formula	case	functional	average QTAIM atomic charge of Zr [e]	average QTAIM atomic charge of O [e]
antipolar orthorhombic Pbca ZrO2 with 1.56% uncompensated O vacancies on the O sites	Zr32O63 supercell, zero stress	r2SCAN+rVV10	2.65	-1.35